[HISS+SOC] Cd3Pb2Se4Te [R3m]: electron effective mass m* = 0.66 m0
[HSE06+D3] triclinic C6H6In2F2Se4 [P-1], P = 1 GPa: electron effective mass m* = 0.84 m0
[r²SCAN] rhombohedral F6InRu [R-3m] (remark: not the ground state; doubtful: the gap is so narrow that the bands may be inverted): electron effective mass m* = 0.42 m0
[r²SCAN] orthorhombic Ba4BiI5 [Immm], under +1.12% shear between [010] and [001]: electron effective mass m* = 0.44 m0
[mBJ] orthorhombic Sc2Se2Te [Immm], (001)-plane biaxial strain: -0.5%: electron effective mass m* = 0.75 m0
[GGA-PBEsol] rhombohedral Mg7Se5Te2 [R3m]: electron effective mass m* = 0.18 m0
[EV93] triclinic C18H8B2N4O4 [P-1], P = 3 GPa (remark: doubtful): electron effective mass m* = 2.32 m0
[GGA-PBEsol] MgCd4STe4 [I-4m2]: electron effective mass m* = 0.09 m0